r2SCAN gives Cl-doped Σ13 (431)[1̄11] symmetric tilt grain boundary in bcc Mo (one solute per 1.01 nm² of boundary area) (remark: only its sign was checked against measurements) an effect of solute on work of separation, per solute atom, Rice-Wang (positive = cohesion-enhancing, negative = embrittling), ground-state solute site on either fracture surface of -4.94 eV and a change in ideal work of separation per area, solute in its most stable free-surface site on either side of -0.78 J/m^2.
PBEsol gives Ge at the Σ3 (111)[1-10] symmetric tilt grain boundary in fcc Cu (one solute atom per 0.66 nm²) (remark: only its sign in r2SCAN was checked against measurements) an effect of solute on work of separation, per solute atom, Rice-Wang (positive = cohesion-enhancing, negative = embrittling), ground-state solute site on either fracture surface of -0.77 eV.